Calculated properties

compound, space group, system, functional, remark, result, experiment
FrK2Ag3Sb2, "R-3m, #166", -, r²SCAN, -, elastic constant C33 31.91 GPa; elastic constant C44 16.21 GPa; Poisson's ratio (Hill average) 0.267; longitudinal speed of sound in a polycrystal 2.589 km/s; transverse speed of sound in a polycrystal 1.461 km/s; elastic Debye temperature 150.3 K, -
B20 NiSi, -, -, HSE06, -, computed band gap 0.00 eV, "NiSi (Pnma): band gap = 0 eV (metallic, no gap)"
Ca3SbBrCl2, "P4/mmm, #123", -, r²SCAN, -, mean electron effective mass 0.42 m_e, -
C12O12Ru4S4, I-43m, at 1.5 GPa, TASK, doubtful, hole mass (harmonic mean over directions) 5.475 m_e, -
Hf4Mn2Fe3Co3, "C2/m, #12", -, PBEsol, -, volume 13.3 Å³/atom, -
BaCoZnAl, R3m, -, r²SCAN, -, lattice constant a 4.284 Å; lattice constant c 17.20 Å; density 5.258 g/cm³; mean distance to the nearest neighbour 2.645 Å; shortest distance from Al to its first shell of neighbours 2.474 Å; longest distance from Al to its first shell of neighbours 2.527 Å, -
Hf2FeCo2, "Immm, #71", -, PBEsol, -, volume 14.5 Å³/atom, -
Co3Ni5Si4, "P3m1, #156", fixed Co3Ni5Ge4 cell, BEEF-vdW, -, density of states within about 0.4 eV of the Fermi level 0.742 states/eV per atom; spin polarisation near the Fermi level -10.49 %; largest spin moment on one atom 0.479 μB, -